Simulation summary

H2SiCO (P4/m) | DFT-HSE06 | calculated band gap Eg 5.79 eV
CsRbSn2I5Br (Pmc21, orthorhombic) | r2SCAN+rVV10 | energy relative to the most stable decomposition products 17 meV per atom